First-principles data

Within rev-vdW-DF2, the band of the O-C stretch of CH3 bonded to O (the lower in wavenumber of 2 such; one mode per cell) at the reacting site after the step Si-H* + Hf(OMe)4 → Si-Hf(OMe)3* + MeOH on Si(100)-(2×1), with one H on each dimer atom (1.2 nm² cell) (remark: not checked against measurements; the product may have lower forms) is found to have an infrared band strength per cell for out-of-plane polarisation of 0.7 km/mol.
Within rev-vdW-DF2, SiH3 adsorbed on Mo(321) precovered with 10.8 F per nm² (1.11 nm² cell) (remark: this method missed its lab check on clean surfaces; the layer rearranges into a higher form than its reference, and a lower one may exist) is found to have a formation energy ΔEf with respect to gaseous SiH4 and H2 of -0.78 eV and a change in E_ads with respect to the pristine surface (positive = less strongly bound) of 1.65 eV.
PCH3* → CH3* + P* on Cu(111) was studied in rev-vdW-DF2, where its r(C···P) of the scissile bond in the transition structure equals 2.57 Å, its magnitude of the imaginary frequency at the transition state in the rigid-slab approximation equals 189 cm^-1, its Q_ads^TS (Bader, net) equals -0.29 e and its ZPE difference between transition state and initial state equals -0.06 eV.
Within hybrid DFT (HSE06), La on Al's site next to Zr on Al's site in alpha-Al2O3 [R-3c] (charge -1, spin 1, about C1 symmetry, nucleus: Zr with 6 O at 2.08 to 2.24 Å, part of the defect and with the most spin) is found to have an integrated spin magnetization in the atom's Voronoi volume of 1.111 electrons, a l = 0 projected spin population in the atom's PAW sphere of 0.089 electrons, a l = 1 component of the spin population in the atom's PAW sphere of 0.001 electrons, a d-projected spin magnetization within the atom's PAW sphere of 0.819 electrons and an atomic f spin population ρf (PAW sphere) of 0.002 electrons.
a Si dangling bond (backed by two N and one O) near the interface of Si2N2O on Si(001) (3.4 Å into the amorphous Si2N2O from interface 2, total charge 0, reaction: Si• + HF → Si-F + H) was studied in r2SCAN+rVV10 (remark: one path at one site in one model; the released atom ends up bonded, not free; an end point may not be fully relaxed; the reactants have a lower arrangement; not checked against measurements), where its formation energy of the initial state from the neutral dangling bond and gas-phase HF equals -0.05 eV.
Within rev-vdW-DF2 on r2SCAN+rVV10 geometries, one Zr atom on free-standing monolayer 1H-MoSe2 with one Mo vacancy (remark: not checked against measurements; leaving the opening costs more) is found to have a penetration barrier through the sheet from the most stable site of 6.24 eV.
Within DFT (r2SCAN), a freestanding (110) thin film (t = 3.99 nm) of niobium metal (Nb) [Im-3m] (thickness of 17 atomic planes) (remark: not checked against measurements) is found to have an energy per atom relative to the bulk crystal at 0 K of 0.126 eV per atom and an excess energy per unit nominal surface area at 0 K of 2.19 J/m2.
Within r2SCAN+rVV10, the ligand transfer F* + Zn(CH3)2 → CH3* + ZnF(CH3), which hands CH3 to a top Al atom (originally bonded to 5 F) on α-AlF3(01-12) at its fivefold-coordinated site (in-plane supercell area: 1.92 nm2) is found to have a bond length of the newly formed C–Al bond in the product state of 1.96 Å.
A nearest-neighbor V_Al–Sc_Al pair in wurtzite aluminum nitride (charge 0, spin 3/2, about Cs symmetry, nucleus: N with 3 Al at 1.88 to 1.91 Å, 3.5 Å from the atom with the most spin) was studied in hybrid DFT (HSE06), where its l = 1 component of the spin population in the atom's PAW sphere equals 0.464 electrons.
An O atom (bonded to 4 In at 2.14 to 2.18 Å) in amorphous indium gallium zinc oxide with an atomic ratio of In:Ga:Zn = 3:2:1 (quenched structure 3, no defects) was studied in HSE06 on r2SCAN geometries (remark: such values missed their lab check; a learned potential made the glass), where its oxygen-17 quadrupolar coupling C_Q equals -2.72 MHz.
Within DFT (r2SCAN), an O atom (neighbours Ga at 1.81 Å (which has 3 O), Ga at 2.08 Å (5 O), In at 2.12 Å (5 O); 2.86 Å from the defect) at an O vacancy with one H 2.3 Å away (charge 0; as H on metal; the missing O was bonded to 2 In and 1 Ga; the metals nearest to the vacant site are Ga at 1.6 Å, In at 1.9 Å, In at 3.3 Å, In at 3.4 Å and Ga at 3.6 Å) in amorphous In-Ga-Zn oxide (In:Ga:Zn = 2:3:1) (remark: not checked against measurements; a learned potential made the glass; this form is never the stable one in HSE06) is found to have a ¹⁷O isotropic hfcc of -50.2 MHz, a smallest-magnitude principal value of the ¹⁷O hyperfine tensor of -32.4 MHz, an intermediate-magnitude principal value of the ¹⁷O hyperfine tensor of -33.0 MHz and an oxygen-17 principal hyperfine parameter A of largest magnitude of -85.2 MHz.
Within r2SCAN-D4//ωB97X-D3(BJ), the gas-phase ligand exchange Hf(N(CH3)2)4 + SiH(CH3)3 → HfH(N(CH3)2)3 + Si(CH3)3(N(CH3)2) (remark: not checked against measurements) is found to have a H(products) − H(reactants) at 298 K of 40.6 kJ/mol.
planar-constrained hexagonal h-GaN with 12.5% of the cations replaced by Sr and 12.5% by Ge (stress-free, Ga36Sr6Ge6N48 SQS supercell, one configuration) was studied in r2SCAN+rVV10, where its volume per cation site equals 24.29 Å3 and its c/a ratio equals 1.393.
Within binary-encounter-Bethe (BEB) theory on G0W0 levels//ωB97X-D3(BJ), gaseous MgCp2 (name: bis(cyclopentadienyl)magnesium) (remark: not checked against measurements) is found to have an energy of the electron-impact ionisation cross-section maximum of 68 eV.
Lu on Hf's site next to Sn on Hf's site in monoclinic HfO2 [P21/c] (charge -1) was studied in DFT (r2SCAN) (remark: such values missed their lab check, which had only other elements), where its Hf 4f initial-state CLS (binding-energy scale, perfect-crystal reference) of one atom at a distance of 2.8 Å from the defect centre equals -0.39 eV and its Hf 4f initial-state CLS (binding-energy scale, perfect-crystal reference) of one atom at a distance of 3.1 Å from the defect centre equals -0.23 eV.
Within r2SCAN+rVV10, a single In atom on free-standing graphene with a single C vacancy (biaxial tension, 2%) (adsorption site, 71-atom periodic sheet) is found to have a work function on the side with the atom of 4.45 eV.
Within rev-vdW-DF2, cyclo[C(CHCH)CH(O)CHCHCH]* + O* → cyclo[C(CHC)CH(O)CHCHCH]* + OH* on Rh(100) (remark: not checked against measurements) is found to have a ΔrE for separately adsorbed species of -0.05 eV.
a (110) superlattice composed of the perovskites BaTiO3 and BaZrO3 (3 and 1 cation planes in turn, stress-free, space group Pmm2, pseudocubic axes a ≤ b) was studied in r2SCAN+rVV10 (remark: not checked against measurements), where its average polar shift of Ti in the a direction equals 0.000 Å, its average b-axis polar displacement of titanium atoms equals 0.000 Å and its avg. Ti polar shift ∥ c equals 0.196 Å.
The band of the Zn-O stretch of O bonded to Hf and Zn (one mode per cell) at the reacting site after the step Zn-O-H* + Hf(NMe2)4 → Zn-O-Hf(NMe2)3* + HNMe2 (earlier: ZnMe2 binds at O-H and loses Me as CH4, then H2O replaces the grafted group's Me with OH, releasing CH4) on SiO2(101) (α-cristobalite, 4.9 single silanols/nm²) (slab model with a cell area of 1.6 nm²) was studied in DFT (PBEsol) (remark: the product may have lower forms), where its d_avg of the bonds involved in the stretching mode equals 1.971 Å.
An In atom (with a share of the trapped electrons; neighbours O at 2.09, 2.22, 2.28 and 2.32 Å; nearest metal In at 2.69 Å; 5.01 Å from the defect) at interstitial H (charge -1; as a hydroxyl; nearest metals Ga at 2.4 Å, Ga at 2.6 Å, In at 2.7 Å, Ga at 2.9 Å and In at 2.9 Å) in amorphous In-Ga-O with In:Ga = 1:2 was studied in HSE06 on r2SCAN geometries (remark: such values missed their lab check, which had only other elements; a learned potential made the glass; metals trap two of the electrons, and in HSE06 such forms are almost never as stable as charge +1; includes a lasting rearrangement of the glass), where its C_Q(¹¹⁵In) equals -383 MHz and its EFG asymmetry parameter η equals 0.43.
Within B3LYP-D4/C-PCM, the first transition state in the aqueous cleavage of the Si-O bond of Si(CH3)2(OH)-OSi(OH)3 (a cluster model of a low-k organosilicate) by H3PO4 with H3O⁺ (3 further explicit waters, etchant at 1 mol/L, its parts already together, associative path; at this point: Si-O forms) is found to have a Si–O_LG distance (LG: leaving group) of 1.648 Å, a magnitude of the unstable-mode frequency of 104 cm^-1, a bond-forming Si–O distance of 2.320 Å and an angle between the incoming and leaving groups at the reaction center of 83 °.
Within r2SCAN+rVV10, the band of the skeletal bend at N bonded to two Au and two C (mixed with the rock of CH3 bonded to N; the higher in wavenumber of 2 such; one mode per cell) at the reacting site after the step SiMe3(NMe2) → SiMe3* + NMe2* on bare Au(111) (1.2 nm² cell) (remark: such values missed their lab check in r2SCAN+rVV10; the real surface's full reconstruction is left out; the product may have lower forms) is found to have a harmonic vibrational wavenumber ν̃ of 488 cm^-1 and a harmonic wavenumber after deuteration (H → D) of 408 cm^-1.
an O vacancy with added N near the interface of orthorhombic HfO2(100) on amorphous SiO2 (0.3 Å into the orthorhombic HfO2 from interface 1) was studied in hybrid DFT (HSE06) (remark: one site in one model; not checked against measurements), where its nitrogen binding energy (positive when bound, relative to the free atom) for a charge-conserving reaction at q = 0 equals 5.08 eV, its nitrogen binding energy (positive when bound, relative to the free atom) for a charge-conserving reaction at q = -1 equals 7.95 eV, its binding energy (positive if bound) relative to a free N atom (Fermi level at mid-gap of orthorhombic HfO2) equals 4.41 eV and its binding energy (positive if bound) relative to a free N atom (Fermi level at the CBM of orthorhombic HfO2) equals 7.05 eV.
Within r2SCAN+rVV10, the etch step (*N)2(*NH)Si(CH3) + H2O(g) → (*N)2(*NH)Si(OH) + CH4(g) (H2O replacing CH3) on β-Si3N4(0001) with 6.0 NH2 and 6.0 NH per nm² (1.50 nm² cell) (remark: this method missed its lab check on barriers; a lower path may exist; the saddle may be that of another motion) is found to have an intrinsic activation barrier (referenced to the adsorbed reactants) of 3.09 eV, a saddle-point energy relative to the separated-reactant asymptote of 2.53 eV and a reverse barrier from the adsorbed products of 4.28 eV.
An O atom (neighbours Ga at 1.86 Å (which has 4 O), Zn at 2.02 Å (3 O), Zn at 2.03 Å (5 O), Zn at 2.15 Å (4 O); 2.67 Å from the defect) at an O vacancy (charge 0; the missing O was bonded to 1 Ga and 3 Zn; nearest metals Zn at 1.5 Å, Ga at 1.7 Å, Zn at 2.2 Å, Zn at 2.2 Å and Zn at 3.3 Å) in amorphous Ga-Zn oxide (Ga:Zn = 1:2) (1 eV broadening, energy scale calibrated to ZnO's measured peak) was studied in r2SCAN with a full core hole (remark: such values missed their lab check; a learned potential made the glass), where its E_onset (O K-edge, σ = 0.25 Mb) equals 531.78 eV, its O K-edge XAS centroid (528–548 eV) equals 538.63 eV, its location of the 1st of 3 maxima in the O K-edge absorption cross-section equals 534.2 eV, its energy of the 2nd of 3 peaks in the O K-edge XANES equals 535.7 eV and its O K-edge absorption peak energy (3rd of 3 peaks) equals 537.9 eV.
Within harmonic transition-state theory on r2SCAN+rVV10//rev-vdW-DF2, AlH(CH3)Cl* → AlH(CH3)* + Cl* on Al/Cu-terminated θ-CuAl2(101) (remark: the same calculation in rev-vdW-DF2 missed its lab check on barriers) is found to have a log10 kf(200 °C) in s⁻¹ of 12.6, a log10 kf(300 °C) in s⁻¹ of 12.7, a log10 kf(400 °C) in s⁻¹ of 12.7, a log₁₀(k_−1/s⁻¹), reverse step, per site with θ = 1 for each reacting adsorbate, T = 300 °C of 11.3 and a log10 of the fraction of gas-phase collisions with the surface that lead to reaction at 300 °C of 0.0.
Within DD-PBE0 on HSE06 geometries, C on O's site next to F on O's site in HfZrO4 [Pc] (polar orthorhombic phase, Hf and Zr in alternate (001) planes, charge 0, spin 1/2, on the O site with 1 Hf and 2 Zr at a mean 2.11 Å and the O site with 2 Hf and 2 Zr at a mean 2.19 Å, about C1 symmetry) (remark: this charge is never the stable one) is found to have an integrated spin density summed over all C sites of 0.67 electrons, an integrated spin density summed over all F sites of 0.00 electrons, an integrated spin density summed over all Hf sites of 0.05 electrons, an integrated spin density summed over all O sites of 0.20 electrons and an integrated spin density summed over all Zr sites of 0.08 electrons.
gaseous Rh(MeCp)2 (name: bis(methylcyclopentadienyl)rhodium) was studied in G0W0@ωB97X-D3(BJ)//ωB97X-D3(BJ) (remark: not checked against measurements), where its EB of occupied level 7 (numbered from the HOMO, degenerate levels grouped) equals 8.4 eV, its EB of occupied level 8 (numbered from the HOMO, degenerate levels grouped) equals 8.4 eV, its EB of occupied level 9 (numbered from the HOMO, degenerate levels grouped) equals 9.6 eV, its EB of occupied level 10 (numbered from the HOMO, degenerate levels grouped) equals 9.9 eV, its EB of occupied level 11 (numbered from the HOMO, degenerate levels grouped) equals 10.6 eV and its EB of occupied level 12 (numbered from the HOMO, degenerate levels grouped) equals 12.0 eV.
Vacancy-assisted diffusion of substitutional beryllium on lanthanum sites in hexagonal lanthana [P-3m1] (path: the lowest for long-range travel within one plane, charge -4) was studied in DFT (r2SCAN) (remark: the pair may not be bound; a rival form or path lies close; it may have changed its form; not checked against measurements), where its migration energy at +2% biaxial strain in the (001) plane equals 0.423 eV.
Within ωB97M-V//ωB97X-D3(BJ), the gas-phase dissociative ionization e⁻ + BMe2(CH2Ph) → BMe(CH2Ph) + CH3⁺ + 2 e⁻ (remark: not checked against measurements) is found to have a thermochemical onset at 0 K of 14.26 eV.
The reaction SiH3* + H* → SiH4(g) (recombinative desorption) at an adatom and the nearest rest atom (N-SiH3 and In-H) on otherwise H-terminated InN(0001)-(2×2) with N adatoms (1.30 nm² simulation cell) was studied in HSE06-D3(BJ)//r2SCAN+rVV10 (remark: r2SCAN+rVV10 missed its lab check on barriers; a structure isn't fully relaxed; the reference surface relaxed to a lower form), where its energetic span of the reaction path, desorption included (largest rise from any state to a later one) equals 3.48 eV.
oxygen interstitial (O_i) in a-In-Ga-Zn-O with In:Ga:Zn = 2:1:1 (site whose q = 0 relaxed structure is a peroxide, cation distances 2.01 Å (Ga) and 2.18 Å (In) for one O, 2.20, 2.21 and 2.60 Å (all In) for the other) was studied in DFT (r2SCAN) (remark: a learned potential made the glass; not checked against measurements, and a related check on crystals missed; one site in one model; includes a lasting rearrangement of the glass), where its transition level ε(0/2-) measured from the VBM equals 0.74 eV.